## magnesium cobalt phosphide (MgCo6P4) (space group P-6m2, #187)
r²SCAN results
density ρ: 6.79 g/cm^3
E_coh per atom: 4.50 eV/atom
total DOS at the Fermi energy: 0.40 per eV per atom

## Zn2(NH2)F3 (space group C2)
r²SCAN+rVV10 results
net magnetic moment μ: 0.00 μB per atom

## YHf2TaO8 (space group P2/c)
r²SCAN, averaged at 300 K results
mean hole effective mass mh*: 1.39 m₀

## Tl2Cu2HfS4 (space group C2/m), temperature: 300
Boltzmann equation in PET-MAD, on a structure that the potential relaxed and DFT didn't results
mean LTC at 300 K (phonon Boltzmann equation, machine-learned force field): 0.72 W/(m·K)
largest principal value of the lattice thermal conductivity tensor at 300 K (machine learning interatomic potential, phonon BTE): 1.20 W/(m·K)
phonon thermal conductivity κph in the direction where it is lowest, from the Boltzmann equation with an ML potential at 300 K: 0.32 W/(m·K)
anisotropy factor κ_lat(max)/κ_lat(min) at T = 300 K from the BTE with MLIP force constants: 3.72
isotropic average of κl at 300 K in the absence of isotopic disorder (MLFF-based Boltzmann transport calculation): 0.73 W/(m·K)
phonon ⟨Γ/ω⟩ at 300 K (MLIP, BTE): 6.3 %

## Sr-Mg-Pt compound SrMg2Pt (space group Cmcm, #63)
r²SCAN results
net magnetic moment μ: 0.00 μB per atom

## Al1 F3 H3 K2 Li1 (space group R3m, #160)
r²SCAN results
density ρ: 2.39 g/cm^3
decomposition energy (negative if stable): 12 meV/atom
E_coh per atom: 3.57 eV/atom

## Hf1 O8 P2 Sr1 (space group C2/m, #12)
r²SCAN results
net magnetic moment μ: 0.00 μB per atom

## C1 Lu1 N1 Ta1 (space group P4/nmm, #129)
LDA results
density ρ: 13.73 g/cm^3
total DOS at the Fermi energy: 0.25 per eV per atom